Computed values

ZnO(101̄0) (wurtzite), fluorinated, 11.9 F per square nanometre, surface O atom (bonded to 3 Zn; 2.7 Å below the adsorbate-free surface's top heavy atom) beside intact adsorbed iPrOH, surface coverage 0.75 nm⁻² / r2SCAN ΔSCF on r2SCAN+rVV10 geometries (remark: its lab check passed, but had no case like this; the surface is metastable, as it has a lower form; a bond of the surface opens) / O 1s core-level binding energy (CLBE, from the surface's pre-adsorption vacuum level, aligned to one measured peak) 536.57 eV / O 1s BE shift from the substrate signal -0.60 eV / initial-state term of ΔE_B(O 1s) relative to the substrate line -0.84 eV / final-state component of the O 1s CLS (referenced to the substrate line) 0.24 eV
aminated (001) surface of monoclinic HfO₂ with 3.8 bridging NH₂ and 3.8 bridging OH groups per nm², surface O atom (bonded to 2 Hf, and to Hf of the adsorbate; accepting an H bond from O; 0.3 Å below the adsorbate-free surface's top heavy atom) beside intact adsorbed Hf(NMe2)4, surface coverage 0.95 nm⁻² / PBEsol ΔSCF on r2SCAN+rVV10 geometries (remark: its lab check passed, but had no case like this; the surface is metastable, as it has a lower form; at best metastable, as a reacted form is lower) / O 1s core-level binding energy (CLBE, from the surface's pre-adsorption vacuum level, aligned to one measured peak) 534.87 eV / O 1s BE shift from the substrate signal 0.06 eV
α-cristobalite SiO₂(101) surface with 4.9 single silanol groups per nm², surface O atom (bonded to Si, and to In of the adsorbate; 0.4 Å below the adsorbate-free surface's top heavy atom) beside the adsorbed product of the step O-InCl2* + Sb(SiMe3)3 → O-InCl(Sb(SiMe3)2)* + SiMe3Cl (earlier: InCl3 monomer binds at O-H and loses Cl as HCl), surface coverage 0.61 nm⁻² / HSE06 ΔSCF on r2SCAN+rVV10 geometries (remark: its lab check passed, but had no case like this; the product may have lower forms; less sure, as electrons probably drifted into a level that the hole pulls down) / O 1s core-level binding energy (CLBE, from the surface's pre-adsorption vacuum level, aligned to one measured peak) 536.00 eV / O 1s BE shift from the substrate signal -1.96 eV
amorphous Ta₂O₅ surface at a coverage of 4.7 OH per nm², surface O atom (bonded to 2 H and Ta; donating an H bond to O; 2.1 Å below the adsorbate-free surface's top heavy atom) beside reacted acetic acid (split into C2H3O2 (on Ta) and H (on O)), surface coverage 0.79 nm⁻² / r2SCAN ΔSCF on r2SCAN+rVV10 geometries (remark: its lab check passed, but had no case like this; one small patch, and a learned potential made the glass; the surface is metastable, as it has a lower form; other products may be lower) / O 1s core-level binding energy (CLBE, from the surface's pre-adsorption vacuum level, aligned to one measured peak) 538.08 eV / O 1s BE shift from the substrate signal 2.84 eV / initial-state term of ΔE_B(O 1s) relative to the substrate line 0.97 eV / final-state component of the O 1s CLS (referenced to the substrate line) 1.87 eV